DFT results

According to HSE06 on r2SCAN geometries, Mn interstitial at the interstitial-type Frank partial dislocation in Si (Fd-3m, no. 227) (Burgers vector 1/3⟨111⟩, line along ⟨110⟩, fault plane (111), core structure: 5/7 ring, with every atom fourfold, one defect per 15.4 Å of line) (remark: the same calculation in r2SCAN missed its lab check) has a binding energy to the dislocation (positive = attractive) at a Fermi level 0.19 eV above the VBM of 0.55 eV and a binding energy to the dislocation (positive = attractive) at a Fermi level 0.8 eV above the VBM of 0.82 eV.
At the HSE level, a nearest-neighbor V_O–Ag_Zn pair in wurtzite ZnO (P63mc, no. 186) (charge 0, spin 1/2, about Cs symmetry, nucleus: O with 4 Zn at 1.94 to 2.00 Å, 4.35 Å from the atom with the most spin, mean of 2 alike) (remark: this charge is never the stable one) shows an oxygen-17 hyperfine interaction tensor eigenvalue closest to zero of -7.13 MHz, an intermediate-magnitude principal value of the ¹⁷O hyperfine tensor of -7.17 MHz, a principal component of A(¹⁷O) with the largest absolute value of -19.0 MHz and a core-polarisation term of the isotropic ¹⁷O HFCC of 3.09 MHz.